First-principles data

| crystal | functional | distance in the product between the formerly bonded I and H atoms [Å] | Mayer bond index for the cleaved I-H bond in the product | r(Nb–I) for the bond formed in the product [Å] | Mayer bond order of the product's new niobium–iodine bond | r(Nb–H) for the bond formed in the product [Å] | Mayer bond order of the product's new niobium–hydrogen bond |
|---|---|---|---|---|---|---|---|
| gas-phase oxidative addition NbCp(CO)3 + HI → NbHCpI(CO)3 | ωB97X-D3(BJ) | 3.01 | 0.00 | 2.83 | 0.94 | 1.79 | 0.78 |